Simulation summary

At the r2SCAN level, Au3InGe in P21/m shows a partial DOS of Au 5d states at E_F per eV and Au atom of 0.10, a partial DOS of In 5s states at E_F per eV and In atom of 0.14, a partial DOS of In 5p states at E_F per eV and In atom of 0.40, a partial DOS of Ge 4s states at E_F per eV and Ge atom of 0.079 and a partial DOS of Ge 4p states at E_F per eV and Ge atom of 0.49.